Computed values

[rev-vdW-DF2] bond-breaking step RuO4* → RuO3* + O* on oxygen-precovered ruthenium (0001), 9.8 O nm⁻², 1.02 nm² cell (remark: this method missed its lab check on clean surfaces' barriers; the saddle has no imaginary mode on a rigid slab; the layer rearranges into a higher form than its reference, and a lower one may exist): activation barrier from the adsorbed reactant = 0.13 eV, reverse activation barrier from the separately adsorbed products = 1.15 eV, energy of the transition state relative to the gas-phase reactant = -2.17 eV
[rev-vdW-DF2] dissociation of adsorbed HI into adsorbed H and I on Mo(111) (remark: this method missed its lab check): activation barrier from the adsorbed reactant = 0.11 eV, energy of the transition state relative to the gas-phase reactant = -0.68 eV